Simulation summary

r2SCAN run on triclinic Ni5Ta3O12 [P1] (remark: the magnetic order is undecided) finished: maximum magnetic moment on an individual atom = 1.57 Bohr magnetons, spontaneous magnetization = 0.16 T, unsigned degree of spin polarisation at E_F = 100 %, E(lowest non-FM order) − E(FM) = -10 meV per magnetic atom